DFT results

O_i in a-InGaZnO₄, site-averaged
functional: r2SCAN
remark: a learned potential made the glass; not checked against measurements; it may sooner change its charge at most sites; a lower hop is often missed
lowest single-hop barrier (charge 0, the O-O bond passes to another pair of O): 0.93 eV

O_i in a-In-Ga-Zn-O (In:Ga:Zn = 5:1:6), site-averaged
functional: r2SCAN
remark: a learned potential made the glass; not checked against measurements; it may sooner change its charge at some sites; a lower hop is often missed
lowest single-hop barrier (charge -2, the spare oxide ion moves on): 0.75 eV